Within DFT-r2SCAN, neodymium manganese silicide (NdMnSi2) (Cmcm) is found to have a largest local spin moment inside an atomic sphere, neglecting 4f moments of 3.24 μB.
palladium triphosphide (Im-3) was studied in DFT-r2SCAN, where its reflectance at 450 nm equals 51 %, its reflectance at 550 nm equals 57 %, its reflectance at 633 nm equals 50 % and its reflectance at 650 nm equals 48 %.